## O vacancy holding one H in amorphous In-Sn oxide (In:Sn = 1:1)
DD-PBE0 results
remark: a learned potential made the glass; not checked against measurements; leaves out levels buried in the valence band; some of its traps are shallow in r2SCAN, and may ionise in a larger cell
standard deviation over sites of the occupied Kohn-Sham defect level, charge -1: 0.30 eV

## a-SnO<sub>2</sub> containing one V_O
DFT (r2SCAN) results
remark: a learned potential made the glass; probably too shallow; leaves out levels buried in the valence band; some of its traps are shallow in r2SCAN, and may ionise in a larger cell
standard deviation over sites of the occupied Kohn-Sham defect level, charge 0: 0.29 eV